Simulation summary

Task: estimate the hybrid DFT (HSE06) result for a vacancy on the Mg sublattice (VMg) in Cs4Mg3H10 (Cmce) (8f site at (0, 0.12, 0.84)).
Answer: transition level (0/2+) above E_v 1.95 eV, transition level (0/2+) below E_c 2.32 eV, transition level (2−/0) above E_v 3.02 eV and transition level (2−/0) below E_c 1.25 eV